Calculated properties

## monoclinic Ga6SnO10F2 (001) surface [C2/m]
band alignment in G0W0 (on r²SCAN's bands) results
G0W0 ionization potential: 11.71 eV
depth of the G0W0 conduction band minimum below the vacuum level at the most stable surface: 7.08 eV

## orthorhombic In3GaSe3 [Pnnm]
HSE06 hybrid DFT results
theoretical lowest direct bandgap: 0.76 eV
bandgap calculated with spin–orbit coupling (SOC): 0.75 eV

## rhombohedral LaFe8Sc15S32 [R-3m]
r2SCAN meta-GGA results
volume: 21.0 Å^3/atom

## monoclinic ScIn22MoSe30S6 [Cm]
r²SCAN+rVV10 results
maximum local magnetic moment: 1.99 μ_B
magnetisation μ_0M: 0.00 T
lowest energy among non-FM spin configurations, referenced to FM: -2 meV per magnetic atom

## PaO(BO3) [P-1]
r²SCAN+rVV10 results
bulk modulus: 113 GPa

## orthorhombic RbTaNb12O33 [Pmmm]
r2SCAN meta-GGA results
formation energy per atom: -2.87 eV atom⁻¹

## tetragonal AcNi2B2 [I4/mmm]
DFT (PBEsol) results
volume: 13.9 Å^3/atom

## rhombohedral Cu9Sb3BTe12 [R3]
r2SCAN meta-GGA results
ρ_calc: 6.09 g/cc
energy relative to the most stable decomposition products: 37 meV atom⁻¹
E_coh: 3.10 eV atom⁻¹
D(E_F): 0.35 per eV per atom